CH$_{3}$OH* → CH$_{3}$O* + H* on Ru(0001) at a MeCp precoverage of 1.9 nm⁻², 1.59 nm² cell by harmonic transition-state theory on optB88-vdW//rev-vdW-DF2 (remark: the same calculation in rev-vdW-DF2 missed its lab check on clean surfaces' barriers; any barrier to entering the layer is left out) => log10 of the reactive sticking probability at 300 °C, assuming no blocking by the layer -2.0